Calculated properties

According to HSE06, the (0001) surface of MgMn2F6 in R-3 (5.1 Å film) has a calculated energy band gap of 5.43 eV.

At the AK13 level, a cadmium dopant on a niobium site in rhombohedral perovskite potassium niobium oxide (1 in 7) shows a total magnetic moment per cell of 3.003 Bohr magnetons and a highest spin magnetic moment among all atomic sites of 0.451 Bohr magnetons.

According to HSE06, the (001) surface of Mg4CuGa in C2/c (4.8 Å film) has a work function Φ of 3.49 eV.

According to PET-OMat-S (machine-learned potential), the (11-20) surface of CoCu2 in P-6m2 (4.9 Å film) has a surface energy σ of 1.85 J/m^2.

At the PBEsol level, a zirconium dopant on a plutonium site in C15 PuIr2 (1 in 8) shows a substitutional energy of 0.15 eV.

According to GFN1-xTB (tight binding), B5N3As2 in Cm has an isotropic shear modulus μ (Hill approximation) of 197.3 GPa, an E_VRH of 468.4 GPa, a Hill-averaged Poisson ratio of 0.187 and a Vickers hardness predicted by an empirical model of 29.80 GPa.

At the SevenNet-l3i5 (machine-learned potential) level, Co2Pd7Ni5 in P3m1 shows a bulk modulus B of 176 GPa.

At the HSE06 level, Pd substituting for Bi (site 2 of 2) in SrBi2O4 in C2/m (25% Pd) (remark: doubtful) shows a calculated maximum bandgap in the neighbourhood of the Fermi energy of 0.781 eV.

At the HSE06 level, a plutonium dopant on a uranium site in K2UO4 (potassium uranate) in I4/mmm (1 in 5) (remark: doubtful) shows a calculated maximum bandgap in the neighbourhood of the Fermi energy of 2.851 eV.

At the HSE06 level, the (010) surface of ordered In0.2Al0.8As0.6Sb0.4 in Cm (6.3 Å film) shows a surface energy σ of 0.68 J/m^2.

At the MS-B86bl level, Ta substituting for Zr in ZrBr2I2 in P-1 (1 in 6) shows a total magnetic moment per cell of 0.998 Bohr magnetons and a highest spin magnetic moment among all atomic sites of 0.705 Bohr magnetons.

According to HISS, an ultrathin sheet of Cu2CrSe4 in I-42m (1 layer) has an electron affinity (EA) of 4.35 eV.

At the PBEsol level, Zr2Cu3Ga in Fmmm shows a V/N of 15.2 Å³/atom.

According to r²SCAN, Cs2InCl5 in I4mm has an a-axis length of 7.715 Å and a cell length c of 9.784 Å.

At the MACE-MPA-0 (machine-learned potential) level, ScTa2Ga4 in I4/mmm shows an E_form of -0.35 eV/atom.

According to PBEsol, the (010) surface of FeAsSe in P21/c (8.7 Å film) has a work function Φ of 4.73 eV.